DFT (LDA) predicts that β-Pb3P2O8 in R-3m has an average electron effective mass of 0.53 mₑ.